DFT results

r²SCAN predicts that PdSbO4 (No. 14) has a bulk modulus of 186 GPa. HSE06 predicts that GaAgCa2Te4 (No. 121) has a calculated band gap of 2.1 eV. r2SCAN+U predicts that Ni16GaSn15O48 (R3) (remark: the magnetic order is undecided) has a largest atomic moment of 1.71 μB, a magnetisation of 0.41 T, a size of the spin polarisation at Fermi level of 100 % and a lead of parallel spins over the best other order of 0.0 meV per magnetic atom. HSE06 gives antiperovskite SnSr3O (No. 221) a calculated least direct gap of 0.16 eV and a calculated band gap with spin-orbit coupling of 0.00 eV.